Calculated properties

Calculations on tetragonal CuNi3O4 (copper nickel oxide) (I4/mmm) with r2SCAN+U yield a magnetization M of 0.00 μB/atom. With r²SCAN, we obtain for KFe4Sb12 (Im-3) a shear modulus of 54 GPa and a Young's modulus (Y) of 128 GPa. With the learned potential PET-MAD, at its own relaxed structure and not DFT's, we obtain for monoclinic Pt3P2 (platinum phosphide) (Pc) a MLIP-relaxed volume of 15.63 Å3/atom, a MLFF-predicted E_form after MLFF relaxation of -0.405 eV per atom and a formation energy with respect to competing phases, with relaxations and energies from the same ML interatomic potential of 136 meV/atom. With vdW-DF3-opt2, we obtain for BiB4N4 (P-3) a theoretical density of 4.68 g/cm^3, a ΔE vs. competing phases of 21 meV/atom and a total density of states (TDOS) at EF of 0.02 per eV per atom. With r²SCAN, we obtain for monoclinic Y-Mn-Co-Ga compound Y2Mn2CoGa (C2/m) a B0 of 76 GPa. Calculations on monoclinic AlBN2 (Pm) with r²SCAN yield a magnetization M of 0.00 μB/atom. With HSE06, we obtain for monoclinic PbFe2O4 (lead iron oxide) (P2_1) an enthalpy of formation of -1.55 eV per atom. Calculations on orthorhombic ZnSn2Sb2 (zinc tin antimonide) (P222) with r2SCAN+rVV10 yield a magnetization M of 0.00 μB/atom.